Calculated properties

## Sc3Ge2S in Immm
r²SCAN results
formation energy: -1.25 eV/atom

## Ca3Ga4Ge4 in Immm
r²SCAN results
formation energy: -0.39 eV/atom